First-principles data

With r2SCAN+rVV10, at 300 K with vibrations, we obtain for Sc2BiTe (space group Pbcm) a phonon-corrected volume V at 300 K from the r2SCAN meta-GGA of 26.71 Å³ per atom.